DFT results

formula  symmetry  system  method  remark  result
triclinic ordered PtSe1.25S0.25Te0.5  P1  -  optB88-vdW  -  theoretical band-gap energy 0.00 eV
Co6NiAgCu4  Cm  -  DFT-r2SCAN  -  heat of formation 0.17 eV/atom
tetragonal AlNiScN  P4/nmm  (100) face, 5.0 Å film  DFT-HSE06  doubtful: it includes the strain energy of another functional's geometry  surface energy γ 1.80 J m-2
In2Ga3AlAs6  P-4m2  Sn substituting for Ga (site 2 of 2), 1 in 6  SCAN+rVV10  doubtful: it includes the strain energy of another functional's geometry  substitution energy E_sub 1.34 eV
CaMg2Au2  P4/mmm  neutral Ca vacancy, 30-atom cell, from the pure elements  r²SCAN+SOC  doubtful: it includes the strain energy of another functional's geometry  formation energy E_f 3.19 eV
orthorhombic ordered PbS0.125Se0.875  Pmmm  neutral sulfur-on-selenium antisite (site 3 of 4), 32-atom cell, from the pure elements  DFT-PBEsol  -  formation energy E_f 0.02 eV
tetragonal GaNiZr4  P4/mcc  -  DFT-r2SCAN  -  average DOS within approximately ±0.4 eV of the Fermi level 1.161 states/eV per atom
Mg2FeO4  Fddd  neutral O interstitial, 28-atom cell  DFT-PBEsol  doubtful: it relaxed to a cell whose proportions differ from the given one's by over 8%  average DOS within approximately ±0.4 eV of the Fermi level 0.381 states/eV per atom; spin polarization near the Fermi level 81.49 %; total spin magnetic moment of the cell 16 μ_B; max. atomic spin moment m_s 3.193 μ_B
hexagonal Li2Ba2SbBi  P-6m2  selenium-for-bismuth substitution, 1 in 4  r²SCAN+D3(BJ)+SOC  -  substitution energy E_sub -1.00 eV
hexagonal SnCo3Nb2  P6_3/mmc  (10-10) face, 8.6 Å film  DFT-HSE06  -  theoretical band-gap energy 0.00 eV
hexagonal Al3RhLa3Ge2  P-62m  (10-10) face, 12.5 Å film  DFT-HSE06  -  average DOS within approximately ±0.2 eV of the Fermi level 0.394 states/eV per atom
monoclinic Rb2TeBr3ClI2  Cm  -  DFT-HSE06  -  cell volume per atom 40.1 Å³/atom
ZrAu3  Pmmn  neutral Au vacancy (site 1 of 2), 32-atom cell  DFT-HSE06  -  average DOS within approximately ±0.4 eV of the Fermi level 0.388 states/eV per atom
MoW2VSe5Te3  Pm  -  DFT (LDA)  doubtful: it includes the strain energy of another functional's geometry  heat of formation -0.41 eV/atom
tetragonal AlPd5Hf  P4/mmm  -  PET-MAD-S 1.6 (machine-learned potential)  -  elastic stiffness c44 71.68 GPa; Voigt-Reuss-Hill Poisson ratio ν_VRH 0.309
tetragonal SnZnCa2  P4/mmm  neutral tin-site vacancy, 32-atom cell, from the pure elements  SevenNet-l3i5 (machine-learned potential)  -  formation energy E_f 1.26 eV
orthorhombic In2Pt5Rh  Pbam  neutral platinum-site vacancy (site 3 of 3), 32-atom cell  WC  -  average DOS within approximately ±0.4 eV of the Fermi level 0.814 states/eV per atom
tetragonal ZnCuBa4  P4/mmm  (101) face, 11.5 Å film  DFT-HSE06  doubtful: it includes the strain energy of another functional's geometry  surface energy γ 0.43 J m-2
triclinic Sn6Ge14As  P1  far pair  DFT-r2SCAN  -  average DOS within approximately ±0.4 eV of the Fermi level 0.198 states/eV per atom
tetragonal tantalum arsenide (TaAs)  I4_1md  tungsten-for-arsenic substitution, 10% W  DFT-HSE06  -  theoretical energy gap between occupied and unoccupied states 0.000 eV
hexagonal CuCaAs  P-6m2  (11-20) face, 8.1 Å film  DFT-HSE06  -  electron affinity (EA) 3.30 eV
tetragonal Pd6PtCr  P4/mmm  neutral platinum-on-palladium antisite (site 1 of 2), 32-atom cell  DFT-PBEsol  doubtful  total spin magnetic moment of the cell 7.115 μ_B
rhombohedral Pt3MnO8  R-3m  2D sheet, 2 layers  DFT (LDA)  not the ground state  valence band maximum below the vacuum level 7.08 eV
ε-indium monoselenide  -  vanadium-for-selenium substitution (site 1 of 2), 1 in 16  DFT-r2SCAN  -  total spin magnetic moment of the cell 5 μ_B; max. atomic spin moment m_s 3.262 μ_B
tetragonal Al2InNAs2  I-4m2  neutral arsenic interstitial, 30-atom cell  HLE16  -  theoretical max. energy gap near E_F 0.656 eV; theoretical energy gap between occupied and unoccupied states 0.000 eV
ScZr3Pd12  P4/mmm  -  PBEsol+DMFT  -  largest paramagnetic-state d-shell local moment at long times 0.014 μ_B; largest equal-time local magnetic moment of any d shell 0.726 μ_B
TiPdSi  Pnma  Mo substituting for Ti, 25% Mo  DFT-r2SCAN  -  lattice parameter a 6.319 Å; unit cell dimension b 3.756 Å; unit-cell parameter c 7.363 Å; avg. dopant–NN distance (15 neighbors) 2.930 Å; change in cell volume per atom -0.891 %
monoclinic Ni3CuCa4Si8  C2/m  -  DFT-PBEsol  -  longitudinal sound velocity v_l (polycrystalline) 6.377 km/s; aggregate shear-wave velocity V_S 3.660 km/s; elastic Debye temperature θ_D 470.1 K
cubic plutonium monotelluride (PuTe)  Fm-3m  (110) face, 6.5 Å film  MACE-MPA-0 (machine-learned potential)  -  surface energy γ 0.79 J m-2
monoclinic Pd2CoSe4  C2/m  -  DFT-r2SCAN  -  mean bond length at the Pd site for 7-fold coordination 2.644 Å; mean bond length at the Co site for 7-fold coordination 2.504 Å
triclinic RhIr5Hf6  P-1  neutral iridium-site vacancy (next to 7 Hf and 4 Ir), 24-atom cell, from the pure elements  DFT (LDA)  doubtful: it includes the strain energy of another functional's geometry  formation energy E_f 2.94 eV
cubic InTi3  Fm-3m  (110) face, 6.9 Å film  DFT-PBEsol  doubtful: the cell's symmetry or starting geometry may have kept it from a lower structure  height difference between the highest and lowest nuclei in the film 4.732 Å; shortest nearest-neighbor distance 2.744 Å